DFT results

Task: estimate the harmonic transition-state theory on rev-vdW-DF2 result for the reaction MoH2Cp2* + O* → MoH2(Cp)* + cyclo[CH(O)CHCHCHCH]* on Mo(110) (remark: this method missed its lab check on barriers; an adsorbate's ring lies on the surface, and has nearly left its metal).
Answer: 200 °C forward rate constant per site at unit coverages, log10(k/s⁻¹) -14.4, 300 °C forward rate constant per site at unit coverages, log10(k/s⁻¹) -9.6 and 400 °C forward rate constant per site at unit coverages, log10(k/s⁻¹) -6.2

Q: What does r2SCAN give for an Al–vacancy defect pair (Al_Ga–Vac_Ga) in hexagonal GaN (q = -1, point group C1)?
A: The shortest Al–N bond length at the defect is 1.811 Å and the total spin magnetic moment is 2 μ_B.

Q: What does r2SCAN give for a La–vacancy defect pair (La_Hf–Vac_O) in hafnon (HfSiO4) (q = -1) (remark: such values missed their lab check; the frozen core may make Si's shifts 10 to 20% too large)?
A: The defect-induced change in the 2p binding energy of one silicon atom 2.4 Å from the center of the defect (initial-state model, relative to the perfect crystal) is -1.04 eV and the defect-induced change in the 2p binding energy of one silicon atom 3.0 Å from the center of the defect (initial-state model, relative to the perfect crystal) is -0.46 eV.

Q: What does r²SCAN molecular dynamics give for the recoil ejection of SiBr from the surface of Si(100)-(2×1), with one H on each dimer atom, then modified (H replaced by Br: 0.8 per nm²) (kick along the outward normal to the group SiBr as a whole, which has 3 Si-Si bonds to the surface and whose Si lies 2.08 Å below the highest atom, 1.18 nm² cell at 0 K, one trajectory after a recoil of 19.06 eV)?
A: The θ_exit (from the surface normal, as the Si comes clear) is 39 deg, the E_kin,∥(Si) on clearing the surface is 0.25 eV, the Ek(slab) when the Si gets clear of the surface is 0.79 eV and the maximum substrate atom displacement at the moment of Si escape is 0.89 Å.

Q: What does PBEsol on HSE06 geometries give for an Y–Zn defect pair (Y_Al–Zn_Al) in wurtzite AlN (P63mc) (+1 charge state, S = 1, near-C1 symmetry)?
A: The net unpaired spin on all aluminum atoms combined is 0.04 electrons, the net unpaired spin on all nitrogen atoms combined is 1.82 electrons, the net unpaired spin on all yttrium atoms combined is 0.04 electrons and the net unpaired spin on all zinc atoms combined is 0.10 electrons.

Q: What does r²SCAN on HSE06 geometries give for Ni at the Si position in 3C-SiC (F-43m) (3C polytype, charge -1, spin 3/2, about Td symmetry, nucleus: C with 3 Si at 1.85 Å and 1 Ni at 1.98 Å, 1.98 Å from the atom with the most spin, mean of 4 alike) (remark: in a test radical the isotropic part was over 25% off the all-electron value)?
A: The isotropic ¹³C hyperfine coupling constant is 18.2 MHz and the ¹³C anisotropic hyperfine parameter b (A∥ = a + 2b) is 6.35 MHz.

Task: estimate the optB88-vdW//rev-vdW-DF2 result for SiHCl3* → SiHCl2* + Cl* on the Si-terminated tetragonal MoSi2(112) surface with 1.8 C6H6/nm² preadsorbed (supercell area of 1.65 nm²) (remark: not checked against measurements; an adsorbed state may be short-lived).
Answer: ΔrE for separately adsorbed species -0.91 eV

Q: What does PBEsol give for BP (F-43m) (under (111)[-1-12] shear, all other stress components relaxed)?
A: The true shear stress τ at γ = 1.4% is 2.10 GPa, the true shear stress τ at γ = 3.5% is 5.34 GPa, the true shear stress τ at γ = 7% is 11.0 GPa, the true shear stress τ at γ = 10.5% is 16.8 GPa, the true shear stress τ at γ = 14% is 22.7 GPa and the true shear stress τ at γ = 17.5% is 27.9 GPa.

Task: estimate the r²SCAN+rVV10 result for the band of the Si-C stretch of CH2 bonded to C and Si (2 modes per cell) at the reacting site after the step N-H* + Si(nPr)Cl3 → N-Si(nPr)Cl2* + HCl on β-Si3N4(0001) with 6.0 NH2/nm² and 6.0 NH/nm² (1.5 nm² surface cell) (remark: not checked against measurements; the product may have lower forms).
Answer: integrated IR absorption intensity per cell, polarised along the surface normal 2.0 km/mol

Task: estimate the rev-vdW-DF2 result for Si3H8 adsorbed on a CoSi2(111) slab, Si-terminated and precovered with 4.0 Cp per nm² (supercell area of 1.49 nm²) (remark: this method missed its lab check on clean surfaces; the layer has a lower arrangement that the search missed).
Answer: adsorbate binding energy (negative = attractive) -0.60 eV

Q: What does PBEsol give for the band of the Ir-C stretch of CH2 bonded to C and Ir (mixed with the skeletal bend at CH2 bonded to two C; one mode per cell) at the reacting site after the step Ru(EtCp)2 → C14H17Ru* + H* (Ru(EtCp)2 dissociates at a C-H bond of an ethyl's CH3) on bare (111)-oriented Ir (1.0 nm² surface cell) (remark: such values missed their lab check in r2SCAN+rVV10; the product may have lower forms)?
A: The harmonic wavenumber is 473 cm⁻¹.

Task: estimate the rev-vdW-DF2 with HSE06 band edges result for Sc at the Ta position in anosovite-type Ta3N5 (substitutional on Wyckoff site 4c, surrounded by 6 nitrogen atoms at a mean 2.08 Å, atoms taken from and returned to the pure elements) (remark: a lower state may be missing; not checked against measurements).
Answer: E_form (EF at midgap) 0.12 eV and energetically most favorable charge state, Fermi level halfway between VBM and CBM -2 e